Calculated properties

When intermetallic V₂WCr₃ [Cmmm] is calculated with r2SCAN, the colour CIELAB (L*) is 81, the colour CIELAB (a*) is -2, the colour CIELAB (b*) is 0.00 and the colour CIELAB (C*) is 2. We ran r2SCAN on intermetallic CrPt₆Sn [P4/mmm] and found that its density is 17.9 g/cm³. We ran r2SCAN+rVV10 on the thallium zinc iodide TlZnI₃ [P1] and found that its band centre from the valence band top (filled shells, I 5p) is -1.49 eV. When Eu₂Sr₂As₂O [I4/mmm] is calculated with r2SCAN+rVV10, the nearest neighbours (Eu–O) is 2.38 Å, the nearest neighbours (Sr–O) is 2.79 Å and the nearest neighbours (Sr–As) is 3.13 Å.